Ti(N(CH3)2)4(g) + 6 SiH2I2(g) → TiSi2(s) + 4 SiHI3↑ + 4 CH3NCH2↑ + 6 H2↑ by optB88-vdW//rev-vdW-DF2 (remark: this method missed its lab check, putting depositions too far uphill) → electronic reaction energy 4.98 eV, reaction free energy with each gas at 1 bar (200 °C) 0.13 eV, reaction free energy with each gas at 1 bar (300 °C) -0.72 eV, reaction free energy with each gas at 1 bar (400 °C) -1.58 eV